First-principles data

GeHfO<sub>3</sub> (space group Pm-3m, cubic) | hybrid DFT (HSE06) | theoretical minimum direct band gap 2.861 eV
Pt2SnGeSe2 (space group P21), -3% biaxial strain in the (001) plane | DFT (PBEsol) | volume per atom 19 Å^3/atom
GaIn<sub>6</sub>As<sub>7</sub> (space group R3, rhombohedral) | hybrid DFT (HSE06) | theoretical minimum direct band gap 0.493 eV
PtCo<sub>3</sub>LaC (space group P6/mmm, hexagonal) | DFT (PBE) | lattice constant a 5.198 Å | c-axis lattice parameter 6.921 Å
ZrSiS<sub>4</sub> (space group I4<sub>1</sub>/a, tetragonal) | hybrid DFT (HSE06) | effective mass of electrons 0.45 mₑ
dimolybdenum phosphide (space group I4/mcm, tetragonal) | hybrid DFT (HSE06) | theoretical bandgap 0.0 eV
Ru<sub>3</sub>Mo (space group Pmm2, orthorhombic), under uniaxial strain of +1% in the [010] direction | DFT (r2SCAN) | volume per atom 14 Å^3/atom
AgIr<sub>5</sub> (space group P4/mmm, tetragonal) | optPBE-vdW (remark: without LO-TO splitting) | highest-frequency Γ mode without LO–TO splitting 191 cm^-1
C<sub>2</sub>N<sub>2</sub>Te<sub>3</sub> (space group Pnma, orthorhombic), (100)-plane biaxial strain: +2.4% | HSEsol | theoretical bandgap 2.3 eV
SnVZrSe<sub>6</sub> (space group P3m1, trigonal) | rev-vdW-DF2 | heat of formation -0.7 eV per atom
YGeTaO<sub>6</sub> (space group P4<sub>2</sub>nm, tetragonal) | revPBE0 | theoretical minimum direct band gap 5.111 eV
Co2Ni2GeSi (space group P4mm) | DFT (r2SCAN) (remark: doubtful; without LO-TO splitting) | highest-frequency Γ mode without LO–TO splitting 440 cm^-1
VCu<sub>2</sub>SeS<sub>3</sub> (space group Cm, monoclinic) | r²SCAN+D3(BJ) | density of states N(E) averaged over approximately E<sub>F</sub> ± 0.2 eV 0.697 states/eV per atom
InCuAu<sub>2</sub> (space group I4/mmm, tetragonal) | SevenNet-l3i5 (machine-learned potential) | volume per atom 18 Å^3/atom
WNiSb<sub>2</sub> (space group P6<sub>3</sub>/mmc, hexagonal) | MACE-MPA-0 (machine-learned potential) | C<sub>44</sub> 85.02 GPa | isotropic Poisson ratio (VRH) 0.340 | polycrystalline P-wave velocity 4.071 km/s | transverse acoustic velocity v<sub>T</sub> in polycrystalline form 2.004 km/s | θ<sub>D</sub>^el 250.3 K
Ti3Se (space group Cmcm) | PBEsol+SOC | density of states N(E) averaged over approximately E<sub>F</sub> ± 0.2 eV 0.823 states/eV per atom